First-principles data

| formula | case | functional | remark | zero-point energy difference, product minus isolated reactants [eV] |
|---|---|---|---|---|
| H-Ge(110) surface with each top Ge atom singly terminated | etch step (*Ge)(*GeH)2GeF + F2(g) → (*Ge)(*GeH)GeF2 + *GeHF (F2 breaking the Ge-Ge chain bond), computational cell spanning 1.36 nm² in the surface plane | r²SCAN+rVV10 | the molecule's second half may instead land elsewhere or escape | 0.06 |